Within HSE06, a substitutional I impurity at the C site (I_C) in 3C-silicon carbide is found to have a distance from the I atom to its nearest neighbour, Si (charge +2) of 2.42 Å, a displacement of the I atom from the lattice site (charge +2) of 0.03 Å, a distance from the I atom to its nearest neighbour, Si (charge +1) of 2.44 Å and a displacement of the I atom from the lattice site (charge +1) of 0.04 Å.